crystal, symmetry, method, remark, ΔE_mix vs. R3m In3GaSe3S and R3m In3GaTe3S [meV atom⁻¹]
In6Ga2TeSe5S2, Cm, HSE06+D3(BJ), doubtful: it includes the strain energy of another functional's geometry, 9.989